With DFT (r2SCAN), we obtain for Zn at the coincidence interface of Ru(0001) with bcc Ta(110) (one impurity atom per 0.76 nm², near-coincidence match of 6:5 surface cells, in-plane rotation 19.5°, misfit accommodated by straining the tantalum 0.2% and -1.8%) (remark: not checked against measurements; an idealized interface, with no sites tried inside the Ta) a segregation energy from a substitutional site in bulk Ru (negative if bound) (most stable site) of -0.41 eV.
Calculations on gaseous WFCl2 (name: dichlorofluorotungsten) with PBE0-D3(BJ)//ωB97X-D3(BJ) (remark: not checked against measurements) yield a vertical ionization energy of 8.63 eV and a vertical electron affinity of 1.22 eV.
With DFT (r2SCAN), we obtain for a Ga atom (bonded to 5 O; 3.79 Å from the defect) at an O vacancy (charge +2; the missing O was bonded to 3 Ga; nearest metals Ga at 2.1 Å, Ga at 2.6 Å, Ga at 2.7 Å, Ga at 3.1 Å and Ga at 3.4 Å) in non-crystalline In-Ga oxide of metal composition In:Ga = 1:5 (remark: not checked against measurements; a learned potential made the glass; includes a lasting rearrangement of the glass; without the cell's charged background, about 0.2 eV higher per unit of positive charge; with the core hole its sign may differ) an initial-state Ga 1s binding-energy shift (relative to its element's mean in the defect-free film) of -0.35 eV and an initial-state Ga 1s binding-energy shift (relative to the same atom without the defect) of -0.21 eV.
Calculations on an N atom (in C9H24HfN3; bonded to 2 C and Hf, and to Si of the surface; N-C 1.45 to 1.49 Å, N-Hf 2.28 Å, N-surface Si 1.81 Å) of the adsorbed product of the step Hf(NEtMe)4 → Hf(NEtMe)3* + NEtMe* on pristine (0001) facet of β-phase Si₃N₄ (adsorption density 0.67 nm⁻²) with r²SCAN ΔSCF on r²SCAN+rVV10 geometries (remark: its lab check passed, but had no case like this; the surface is metastable, as it has a lower form; the product may have lower forms) yield a core-level N 1s binding energy (from the vacuum level of the adsorbate-free surface, calibrated to one measured line) of 405.54 eV, a core-level N 1s binding-energy shift (relative to the substrate's own line) of 2.90 eV, an initial-state part of the N 1s shift (relative to the substrate's own line) of 2.78 eV and a final-state (screening) part of the N 1s shift (relative to the substrate's own line) of 0.12 eV.
With r²SCAN+rVV10, we obtain for calcium- and zirconium-codoped wurtzite GaN, with 8.33% and 8.33% of cation sites occupied, respectively ((0001) layer biaxially strained by -2%, one Ga₄₀Ca₄Zr₄N₄₈ quasirandom cell, no configurational averaging) (remark: not checked against measurements) a static permittivity perpendicular to c (at fixed strain) of 10.17 and a static permittivity along c (at fixed strain) of 12.17.
Calculations on a Ga atom (bonded to 4 O; 3.27 Å from the defect) at interstitial H (charge -1; as H on metal; nearest metals Ga at 1.5 Å, Ga at 2.1 Å, In at 2.8 Å, Ga at 2.8 Å and In at 2.9 Å) in non-crystalline In-Ga oxide of metal composition In:Ga = 1:2 with DFT (r2SCAN) (remark: not checked against measurements; a learned potential made the glass; usually not the lowest form at this charge; without the cell's charged background, about 0.2 eV higher per unit of positive charge; with the core hole its sign may differ) yield an initial-state Ga 1s binding-energy shift (relative to its element's mean in the defect-free film) of 0.22 eV and an initial-state Ga 1s binding-energy shift (relative to the same atom without the defect) of 0.11 eV.
Calculations on an F atom (bonded to Zr; one of 4 alike) of intact adsorbed ZrF4 on OH-terminated α-cristobalite SiO₂(101) bearing 4.9 single Si–OH groups per square nanometer (adsorption density 0.61 nm⁻²) with PBEsol ΔSCF on r²SCAN+rVV10 geometries (remark: not checked against measurements) yield a core-level F 1s binding-energy shift (relative to F bonded to Zr in gaseous ZrF4) of -1.51 eV.
Calculations on La₂Pd₂Pb (No. 127) (cell and coordinates from the r²SCAN meta-GGA) with r²SCAN with spin–orbit coupling + Boltzmann transport with a constant mean free path (remark: the same calculation in r2SCAN missed its lab check; the mean Hall coefficient's sign depends on the scattering that is assumed) yield an ordinary weak-field Hall coefficient at 295 K (negative if electron-like) (field along a) of 1.04 ×10⁻¹⁰ m³/C, an ordinary weak-field Hall coefficient at 295 K (negative if electron-like) (field along c) of -1.23 ×10⁻¹⁰ m³/C and an ordinary weak-field Hall coefficient at 295 K (negative if electron-like) (averaged over directions) of 0.282 ×10⁻¹⁰ m³/C.
With harmonic transition-state theory on optB88-vdW//rev-vdW-DF2, we obtain for the reaction RuO(OH)* → RuO2* + H* on Ru/Si-terminated CsCl-type RuSi(110) (remark: the same calculation in rev-vdW-DF2 missed its lab check on barriers) a log10 of the forward rate constant in s⁻¹ (200 °C) of 2.9, a log10 of the forward rate constant in s⁻¹ (300 °C) of 4.7 and a log10 of the forward rate constant in s⁻¹ (400 °C) of 5.9.
Calculations on an O atom (bonded to 3 In and 1 Zn; 3.57 Å from the defect) at interstitial H (charge -1; as a hydroxyl; nearest metals Zn at 2.5 Å, In at 2.7 Å, Ga at 2.9 Å, In at 3.0 Å and In at 3.0 Å) in amorphous InGaZnO4 (cooled at 270 K/ps) with HSE06 on r²SCAN geometries (remark: such values missed their lab check; a learned potential made the glass; it may ionize in a larger cell; metals trap two of the electrons, and in HSE06 such forms are almost never as stable as charge +1) yield a quadrupole coupling C_Q of ¹⁷O of 3.36 MHz.
Calculations on the reaction HfBr2* + F* + HBr(g) → HfBr3* + HF(g) at a top Hf atom (originally bonded to 5 F and 1 O) on amorphous HfO2 with 6.7 F per nm² (1.19 nm² cell) with ωB97M-V//r²SCAN+rVV10 (remark: not checked against measurements; a state may be metastable; one patch of a glass that a learned potential made; the surface is metastable, as it has a lower form) yield a reaction energy of the ligand's uptake of 0.25 eV.
With LAK on r²SCAN geometries, we obtain for an H atom (neighbours Zn at 1.68 Å (which has 4 O), In at 1.79 Å (4 O); nearest O at 2.44 and 2.51 Å) at interstitial H (charge -1; as H on metal; nearest metals Zn at 1.7 Å, In at 1.8 Å, Zn at 2.7 Å, Zn at 2.8 Å and Zn at 2.8 Å) in non-crystalline In-Zn oxide of metal composition In:Zn = 1:1 (remark: such values missed their lab check, which had only other elements; a learned potential made the glass; usually not the lowest form at this charge) a quadrupole coupling C_Q of ²H of 0.096 MHz and a field-gradient asymmetry η of 0.08.
Calculations on ZrO₂:Al,Ta (12.5 and 12.5 cat%, respectively) in the monoclinic P21/c phase (fully relaxed Zr₂₄Al₄Ta₄O₆₄ supercell, one special quasi-random structure) with r²SCAN+rVV10 yield a mean Born effective charge of Al of 3.45 e, a mean Born effective charge of Zr of 5.27 e, a mean Born effective charge of Ta of 6.21 e and a mean Born effective charge of O of -2.58 e.
With ωB97M-V//r²SCAN+rVV10, we obtain for the reaction Al(OH)2* + F* + H2O(g) → Al(OH)3* + HF(g) at a top Al atom (originally bonded to 3 O and 3 F) on fluorinated α-Al₂O₃ (0001) surface with an F coverage of 15.3 nm⁻² (simulation cell with a 1.37 nm² cross-section parallel to the surface) (remark: not checked against measurements) a reaction energy of the ligand's uptake of 0.29 eV.
Calculations on ZnO (P63mc) at a doping level of 1.2×10²¹ cm⁻³ (2.78% substitution of O by F) (periodically repeated neutral dopants, lattice constants fixed at the undoped r2SCAN values, no SOC) with LAK on r²SCAN geometries (remark: the same calculation in HSE06 missed its lab check) yield a calculated change in the band gap on doping (between the host-like band edges) of -0.060 eV.
Calculations on carbon-site molybdenum (Mo_C) in 4H-silicon carbide (4H polytype, hexagonal C site, charge state +2, Mo relaxed off-center, resembling a vacancy-interstitial pair, free-carrier scattering neglected, defect concentration 1×10²⁰ cm⁻³) with HSE06 (partly with r²SCAN force constants) + T-matrix and Boltzmann transport (remark: the same calculation in r2SCAN missed its lab check on dopants that give free carriers; from a small supercell, whose images affect the defect strongly) yield a mean phonon-defect scattering rate from the mass change alone (2 THz) of 0.78 ns⁻¹, a mean phonon-defect scattering rate from the mass change alone (3 THz) of 5.5 ns⁻¹, a mean phonon-defect scattering rate from the mass change alone (4 THz) of 31 ns⁻¹, a mean phonon-defect scattering rate from the mass change alone (6 THz) of 360 ns⁻¹, a mean phonon-defect scattering rate from the mass change alone (8 THz) of 92 ns⁻¹ and a mean phonon-defect scattering rate from the mass change alone (12 THz) of 70 ns⁻¹.
Calculations on the gas-phase dissociation HfCl(OMe)2⁺ → Hf(OMe)2 + Cl⁺ with ωB97M-V//ωB97X-D3(BJ) (remark: not checked against measurements) yield a dissociation energy at 0 K of 11.50 eV.
Calculations on the reaction Rh(CH3CH(CH2)CH3)Cl2* → Rh(CH3C(CH2)CH3)Cl2* + H* on Al/Rh-terminated RhAl(110) with RPBE//rev-vdW-DF2 (remark: this method puts whole depositions too far uphill) yield a reaction energy (each species adsorbed separately) of -0.10 eV.
With PBEsol (partly with r²SCAN force constants) + T-matrix and Boltzmann transport, we obtain for zinc-site arsenic (As_Zn) in wurtzite zinc(II) oxide (charge state +1, free-carrier scattering neglected, defect concentration 1 × 10²⁰ cm⁻³) (remark: the same calculation in r2SCAN missed its lab check on dopants that give free carriers; the defect's scattering is probably a little low; the longest shear waves are probably too slow; rough, as an atom is too loosely held to be harmonic; rough, as it relaxed to another structure than r2SCAN's; that move may be an artifact of one k-point) a mean phonon-defect scattering rate (0.5 THz) of 8.6 ns⁻¹ and a mean phonon-defect scattering rate (1 THz) of 220 ns⁻¹.
With DFT (LDA), we obtain for wz-AlN with a cation-site Lu concentration of 16.7% (fully relaxed Al₄₀Lu₈N₄₈ supercell, one special quasi-random structure) (remark: not checked against measurements) a lattice constant a of 3.189 Å and a lattice constant c of 5.005 Å.
With DD-PBE0 on HSE06 geometries, we obtain for a hydrogen–hydrogen defect pair (Hᵢ–Hᵢ) in rutile titania (charge 0, spin 1, about C1 symmetry, nucleus: Ti with 6 O at 1.99 to 2.04 Å, 5.46 Å from the atom with the most spin) a net spin on the atom (in its Voronoi cell) of 0.583 electrons.
With RPBE on rescaled r²SCAN geometries, we obtain for Ru on one Al site paired with F displaced from the center of a second, vacant Al site in aluminum (No. 225) (supercell with 108 lattice sites) (remark: the same calculation in r2SCAN missed its lab check on indium's pairs in Cu and Ag; takes r2SCAN's k-mesh correction, which is too large for this functional; may include binding to the vacancy beside F; may not be converged with the k-mesh) a binding energy (of the most stable configuration found, positive if they attract) of 0.186 eV.
Calculations on Si-Si bond cleavage by aqueous HF in the SiH₂(OH)-Si(SiH₃)₂GeH₃ cluster model of SiGe (extra explicit waters: 3, etchant: 1 M, mechanism: associative, path: alternative to the lowest found) with LC-ωPBE-D3(BJ)/SMD//B3LYP-D4 (remark: this method missed its lab check) yield a Gibbs energy barrier at 25 °C (largest rise from the reactants or any minimum reached first) of 85.3 kJ/mol.
With r²SCAN+rVV10, we obtain for the reaction Si-O + HCl → Si-Cl + H-O of one molecule with one Si-O bond in porous organosilicate glass (SiCOH) with a CH3:Si ratio of 2:3 (Si₂₇C₁₈O₄₅H₅₄ model) (single site chosen for low product energy, bond length: 1.63 Å, attacked Si coordination: 3 O + 1 C, leaving O coordination: 2 Si, bond angle at that O: 151°) (remark: this method missed its lab check on reaction energies; the glass is a bond-switching model) a free energy of reaction (each gas at 1 bar, 25 °C) of 0.33 eV, a free energy of reaction (each gas at 1 bar, 400 °C) of 0.87 eV and a free energy of reaction (each gas at 1 bar, 900 °C) of 1.56 eV.